DFT results

Q: What does r2SCAN+rVV10 give for the etch step CH3F(g) → CH3 (on 1 O) + F (on 2 Zr) (CH3F breaking its C-F bond) on adsorbate-free monoclinic ZrO2(001) (1.07 nm² cell) (remark: the surface is metastable, as it has a lower form)?
A: The ZPE(TS) − ZPE(adsorbed reactant) is -0.08 eV, the zero-point vibrational energy (ZPVE) contribution to the transition state energy relative to isolated reactants is -0.03 eV, the change in zero-point energy upon adsorption, before reaction is 0.05 eV and the ΔE_ZPE for forming the product from the separated reactants is 0.04 eV.

Task: estimate the HSE06+rVV10 on r2SCAN+rVV10 geometries result for one Pb atom on a free-standing trigonal-prismatic (1H) MoTe2 monolayer lacking one Te atom in the upper face and the Te atom directly beneath it (where it lands, in a periodic sheet of 61 atoms).
Answer: highest occupied level relative to vacuum on the atom side -4.98 eV and lowest unoccupied eigenvalue aligned to the electrostatic vacuum potential on the atom's side -4.05 eV